Task: estimate the DFT-HSE06 result for tetragonal ZrSr4Ba2O8 (space group I4/mmm).
Answer: calculated E_gap 4.4 eV

Task: estimate the DFT-PBEsol result for monoclinic In2ZnCu2Se5 (space group Cm).
Answer: enthalpy of formation -0.4 eV/atom

Q: What does vdW-DF-C09 give for monoclinic ZnCdMg2Se3S (space group Cm)?
A: The volume per atom is 25 Å3/atom.

Task: estimate the DFT-r2SCAN result for Hf4RhZn (space group P4/mmm).
Answer: unit-cell parameter a 3.251 Å, c-axis lattice parameter 10.82 Å, mass density 12.82 g cm⁻³, nearest-neighbor distance averaged over all atoms 2.856 Å, minimum distance from Hf to its nearest neighbors 2.823 Å and longest Hf bond length in the first coordination shell 3.659 Å